First-principles data

C on O's site with added H near the interface of amorphous Al2O3 on β-Ga2O3(-201) (3.4 Å into the β-Ga2O3 from interface 1) was studied in r²SCAN (remark: one site in one model; this method missed its lab check), where its C-H bond length (charge state +3) equals 1.092 Å, its harmonic C-H stretch wavenumber (charge state +3) equals 3009 cm-1, its anharmonic C-H stretch wavenumber (charge state +3) equals 2879 cm-1, its harmonic C-D stretch wavenumber (charge state +3) equals 2210 cm-1 and its anharmonic C-D stretch wavenumber (charge state +3) equals 2138 cm-1.